We ran r²SCAN+rVV10 on the potassium tin iodide K2Sn3I8 (#12) and found that its enthalpy of formation is -0.86 eV atom⁻¹.
We ran r²SCAN+rVV10 on the rubidium strontium uranium selenide Rb2SrUSe4 (#10) and found that its enthalpy of formation is -1.78 eV atom⁻¹.